Calculated properties

At the r2SCAN meta-GGA level, CuMo2O7 (C2, monoclinic) shows a net magnetic moment μ of 0.00 Bohr magnetons per atom. At the r2SCAN meta-GGA level, BaZnSnWO6 (R3m, rhombohedral) shows a net magnetic moment μ of 0.00 Bohr magnetons per atom. According to r2SCAN meta-GGA, LaIrAs (I41md, tetragonal) has a net magnetic moment μ of 0.00 Bohr magnetons per atom. According to DFT (PBEsol), Co3BeSi4 (I-4m2, tetragonal) has a net magnetic moment μ of 0.00 Bohr magnetons per atom.